Computed values

Compound; Method; Nearest-neighbour Ti_ads–Si_surf distance [angstrom]; Shortest Ti-Ti bond length at the adsorbate/surface interface [angstrom]; Nearest-neighbour Cl_ads–Ti_surf distance [angstrom]; Longest titanium-chlorine bond length in the adsorbate [angstrom]
Si-terminated C49-TiSi₂(021) slab (cell edges a < c < b) with adsorbed TiCl₂; rev-vdW-DF2; 2.43; 3.03; 2.67; 2.31